{"formula": "Co impurity in a Σ5(001) twist boundary of FCC Rh", "case": "substituted for Rh, areal solute concentration 1.38 atoms/nm²", "xc": "r²SCAN", "minimum Co–Rh separation [Å]": 2.62, "net atomic charge of the Co solute from Bader analysis [e]": 0.49, "GB expansion along the plane normal, referenced to the clean GB [Å]": -0.02, "magnetic moment of the Co solute [μ_B]": 2.15}